PBE run on Al4 Ba1 (I4/mmm, No. 139) finished: E_form = -0.26 eV/atom [observed: formation enthalpy = -28 kcal/mol (298 K)]
r2SCAN+rVV10 run on TiGaCl6 (R3) finished: E_form = -1.67 eV/atom